Ca2 In1 O6 Sb1 [C2/m, #12], biaxial ε_∥ = -1.6%, (100) plane / r²SCAN / volume 12.4 Å³/atom